First-principles data

amorphous InGaZnO4 (cooled at 3 K/ps), In atom (with a share of the trapped electrons; neighbours O at 2.06, 2.11, 2.14 and 2.25 Å; nearest metal Ga at 2.77 Å; 1.98 Å from the defect) at an O vacancy (charge 0; the missing O was bonded to 2 In, 1 Ga and 1 Zn; nearest metals Ga at 1.5 Å, Zn at 1.8 Å, In at 2.0 Å, In at 2.5 Å and Zn at 3.3 Å); HSE06 on r2SCAN geometries (remark: such values missed their lab check, which had only other elements; a learned potential made the glass); ¹¹⁵In C_Q: 138 MHz; η (EFG): 0.55